- BaTiAs2O8 (#12), Ge(As) center, 1 in 8: LDA (remark: doubtful: it includes the strain energy of another functional's geometry) substitutional energy 1.2 eV
- RuIr3 (#139), Co(Ir) center (site 2 of 2), 1 in 24: rVV10 (remark: doubtful: it includes the strain energy of another functional's geometry) substitutional energy 0.2 eV
- Ta3AsP2 (#187), Bi(P) center, 1 in 8: HSE06 substitutional energy 4.4 eV
- La7In (#225), Pb(In) center, 1 in 4: PET-MAD-S 1.6 (machine-learned potential) substitutional energy -0.3 eV
- Ca4AuAg2 (R-3m), Cu substituting for Ag, 1 in 8: PET-OMat-S (machine-learned potential) substitutional energy 0.6 eV
- α-rubidium azide, Na(Rb) center, 1 in 8: BEEF-vdW substitutional energy 0.8 eV
- Ti3Ta2C4 (#12), Pb(Ta) center, 1 in 6: r2SCAN-L (remark: doubtful: it includes the strain energy of another functional's geometry) substitutional energy 5.1 eV
- Cd6S5Se (P2/m), Te substituting for Se, 1 in 4: PET-OMat-S+D3(BJ) (machine-learned potential) substitutional energy 0.8 eV
- 1T-platinum diselenide, Bi(Pt) center, 1 in 9: r2SCAN+rVV10 (remark: doubtful: it includes the strain energy of another functional's geometry) substitutional energy 1.3 eV
- ordered inverse spinel zinc orthotitanate, Ag(Zn) center (6-fold site), 1 in 8: r2SCAN substitutional energy 3.8 eV
- RbCuO2 (C2/c), Cs substituting for Rb, 1 in 8: HSE06 (remark: doubtful: it includes the strain energy of another functional's geometry) substitutional energy 0.1 eV
- Ba2CuGa7 (#35), Cd(Ga) center (site 2 of 5), 1 in 21: r2SCAN+SOC (remark: doubtful: it includes the strain energy of another functional's geometry) substitutional energy 0.4 eV
- MoPd6Al (P4/mmm), Sn substituting for Al, 1 in 4: HSE06 (remark: doubtful: it includes the strain energy of another functional's geometry) substitutional energy 0.7 eV
- BaZn3Al4 (#123), Si(Al) center, 1 in 16: HSE06 (remark: doubtful) substitutional energy 0.4 eV
- IrCuAl2 (#67), Ga(Al) center (14-fold site), 1 in 24: SOGGA11 (remark: doubtful: it includes the strain energy of another functional's geometry) substitutional energy 0.8 eV
- Sc3SiC (#221), Ni(Si) center, 1 in 7: PET-OMat-S (machine-learned potential) substitutional energy 1.8 eV
- Mg8LaSb6 (#148), Bi(Sb) center, 1 in 12: r2SCAN+SOC (remark: doubtful: it includes the strain energy of another functional's geometry) substitutional energy 0.5 eV
- breyite (calcium metasilicate), Bi(Si) center (site 1 of 3), 1 in 6: r2SCAN substitutional energy 8.1 eV
- Zn3Se2Te (#156), Br(Se) center (site 1 of 2), 1 in 8: rSCAN (remark: doubtful: it includes the strain energy of another functional's geometry) substitutional energy 1.5 eV
- Ba2Au3SnSb4 (#21), Ca(Ba) center, 1 in 6: PBEsol substitutional energy 1.1 eV
- Ti4GaGe7 (#5), Al(Ge) center (site 1 of 5), 1 in 28: SevenNet-l3i5 (machine-learned potential) substitutional energy -0.1 eV
- LaPdAuIn (#160), Cd(Au) center, 1 in 8: HSE06 substitutional energy 0.6 eV
- Zr2AgS4 (#227), N(S) center, 1 in 32: r2SCAN+D3(BJ)-ATM substitutional energy 0.5 eV
- AgCuNiSn (#40), Au(Cu) center, 1 in 8: PBEsol substitutional energy 0.1 eV